Computed values

Co at the Σ3(112)[1-10] symmetric tilt GB in fcc Rh, substituting for Rh, 2.83 solute atoms per nm² by PBEsol => cobalt solute magnetic moment 1.60 μ_B
CsCl-type RuAl bicrystal with Co-for-Ru substitution at its Σ5 (210)[001] symmetric tilt boundary, 2.51 solute atoms per nm² by LDA => cobalt solute magnetic moment 1.24 μ_B
Co in the Σ = 5 (310) symmetric tilt boundary of fcc Ir, tilt axis [001], substituting for Ir, 4.28 solute atoms per nm² by LDA (remark: the solute's site lies off the boundary plane) => cobalt solute magnetic moment 0.91 μ_B